Computed values

Calculations on the reaction O-H* + Hf(NMe2)4 → O-Hf(NMe2)3* + HNMe2 (Hf(NMe2)4 = tetrakis(dimethylamido)hafnium) at a full inhibitor layer of benzotriazole (bound by benzotriazole + OH* → C6H4N3* + H2O; 2.1 per nm²), less one molecule per cell, on amorphous SiO$_2$ with 4.1×10¹⁴ OH/cm² (1.45 nm² supercell) with rev-vdW-DF2//r²SCAN+rVV10 (remark: not checked against measurements; one patch of a glass that a learned potential made; the reference layer relaxed to a lower form; the slab has a lower form) yield an E$_{TS}$ relative to the separated reactants of -0.38 eV, a surface reaction barrier starting from the adsorbed state of 0.36 eV, a reaction energy to the adsorbed products, relative to the separated reactants of -2.13 eV and a ΔE$_{rxn}$ (separated reactants → separated products) of -1.38 eV. With HSE06-D3(BJ)//r²SCAN+rVV10, we obtain for the reaction AlMe3 → AlMe2* + Me* (AlMe3 = trimethylaluminium) at a full inhibitor layer of acetic acid (bound by AcOH + OH* → C2H3O2* + H2O; 5.4 per nm²), less one molecule per cell, on amorphous Al2O3 with 7.2 OH per nm² (1.11 nm² cell) (remark: not checked against measurements; from a constrained structure, not a true saddle; one patch of a glass that a learned potential made; the reference layer relaxed to a lower form; the slab has a lower form) an E$_{TS}$ relative to the separated reactants of 0.86 eV, a surface reaction barrier starting from the adsorbed state of 2.33 eV and a shift of the transition-state energy by the inhibitor, inhibited less uninhibited surface, each at its best site of 2.18 eV.